With r²SCAN+U, we obtain for RbMnCl3·2H2O in P-1 an average Bader charge of Rb of 0.88 e, an average Bader charge of Mn of 1.52 e, an average Bader charge of O of -1.26 e, an average Bader charge of H of 0.62 e and an average Bader charge of Cl of -0.78 e. Calculations on CoIrO6Sr2 in P-1 with r²SCAN+U yield an electron DOS mass m_de of 1.8 m_0, a N_C (300 K) of 6.2e+19 per cm³, an energy offset of the next same-spin conduction band of 0.04 eV, a m_h* of 3.6 m_0, a density-of-states mass m_d* for holes of 3.7 m_0 and an effective density of states for holes at T = 300 K of 1.8e+20 per cm³. Calculations on AsCe2NO in P3m1 with DFT (r2SCAN) yield an electron DOS mass m_de of 6.0 m_0, a N_C (300 K) of 3.7e+20 per cm³, an energy of the next conduction band above the lowest one of 0.18 eV, a m_h* of 2.0 m_0, a density-of-states mass m_d* for holes of 5.0 m_0 and an effective density of states for holes at T = 300 K of 2.8e+20 per cm³. With DFT (r2SCAN), we obtain for NbSbSc in I4/mmm a calculated band gap of 0.00 eV.